{"formula": "K3Cl2Br", "sg": "P-3m1", "xc": "PBEsol", "remark": "without LO-TO splitting", "top zone-centre optical mode [1/cm]": 178}